Within r²SCAN, B2 RuTi (+6.75% [110]/[001] shear strain) (remark: doubtful: two programs disagree under PBEsol) is found to have a RI at 589 nm of 5.473 and an extinction coefficient at 193 nm of 2.858.

Within TM, Ag3Mg in No. 59 (remark: doubtful) is found to have a RI at 589 nm of 0.508.